Simulation summary

We ran hybrid DFT (HSE06) on the Nb_Ta defect in Ta3W5 in Im-3m, #229 (1 out of 12) and found that its substitutional energy is 0.10 eV.
We ran DFT (r2SCAN) on the neutral Va_La defect (20-fold site) in La3Ag2Al7 in R-3m, #166 (48-site supercell) and found that its density of states within about 0.4 eV of the Fermi energy is 0.411 states/eV per atom.
When the neutral Va_N defect (next to 4 Hf and 2 Ti) in Hf3TiN2 in Amm2, #38 (24-atom supercell, elemental reference states) is calculated with DFT (PBEsol), the formation energy is 4.44 eV.
When a TaMn(110) slab in Pm-3m, #221 (film thickness 10.7 Å) is calculated with DFT (r2SCAN), the computed band-gap energy is 0.00 eV.
We ran hybrid DFT (HSE06) on the Pd_Cu defect in stannite Cu2HgSnSe4 (1 out of 8) (remark: doubtful: it includes the strain energy of another functional's geometry) and found that its substitutional energy is 1.06 eV.
When an InAl8(001) slab in I4/mmm, #139 (film thickness 6.0 Å) is calculated with hybrid DFT (HSE06) (remark: doubtful: it includes the strain energy of another functional's geometry), the surface formation energy is 0.90 J m-2.
When the neutral O_i defect in SrMnP in P4/nmm, #129 (24-atom supercell, elemental reference states) is calculated with hybrid DFT (HSE06) (remark: doubtful: it includes the strain energy of another functional's geometry), the formation energy is -4.72 eV.
We ran DFT (PBEsol) on ZrSeS in Imma, #74 and found that its Debye characteristic temperature from elastic data is 266.8 K.
We ran DFT-LDA on the neutral Va_Hg defect (site 1 of 4) in Hg2ZnSTe2 in Cm, #8 (36-atom supercell, elemental reference states) (remark: doubtful: it includes the strain energy of another functional's geometry) and found that its formation energy is 1.01 eV.
When a Sc2Cu2Sn(110) slab in Cmmm, #65 (film thickness 15.8 Å) is calculated with SevenNet-0 (machine-learned potential), the surface formation energy is 1.24 J m-2.
When Zr8ZnCd3O2 in P1, #1 is calculated with SevenNet-0 (machine-learned potential) (remark: doubtful: it relaxed to a cell whose proportions differ from the given one's by over 8%), the isotropic aggregate V_S is 2.186 km s⁻¹ and the Debye characteristic temperature from elastic data is 269.4 K.
When In2FeRuGa2 in Amm2, #38 is calculated with PBEsol+DMFT, the maximum long-time d-shell magnetic moment in the paramagnetic phase is 0.976 μ_B, the maximum instantaneous local moment of a d shell is 1.939 μ_B and the quasiparticle mass enhancement factor m*/m_b is 2.079.
When the neutral Ta_i defect in TaRu3B in Pm-3m, #221 (40-site supercell) is calculated with DFT (r2SCAN), the largest atomic shift in the host crystal is 0.750 Å.
We ran HSE12s on the neutral Au_Ag defect (11-fold site) in Au4Ag7 in P-6m2, #187 (33-site supercell) and found that its density of states within about 0.4 eV of the Fermi energy is 0.235 states/eV per atom.
When the Ru_Ir defect in TiIrAl5 in P4/mmm, #123 (1 out of 4) is calculated with hybrid DFT (HSE06), the density of states within about 0.4 eV of the Fermi energy is 0.291 states/eV per atom.
We ran DFT (r2SCAN) on a slab model of the (110) surface of CaCuBi (thickness of about 9 Å, with substitution of the outermost Ca by Mg) and found that its E_vac − E_CBM is 3.83 eV.